At the r2SCAN, of the electrons alone, at long wavelengths level, thallium(I) tricyanomethanide (No. 167) shows a refractive index (RI) of 1.828 and an optical anisotropy Δn of 0.316.

According to r2SCAN, of the electrons alone, at long wavelengths, Ca2Ti3O8 (No. 35) has a refractive index (RI) of 2.009 and an optical anisotropy Δn of 0.157.

At the r2SCAN, of the electrons alone, at long wavelengths level, ilmenite-type cadmium metagermanate shows a refractive index (RI) of 2.050 and an optical anisotropy Δn of 0.009.

According to r2SCAN, of the electrons alone, at long wavelengths, LiPaN2 (No. 141) has a refractive index (RI) of 2.741 and an optical anisotropy Δn of 0.042.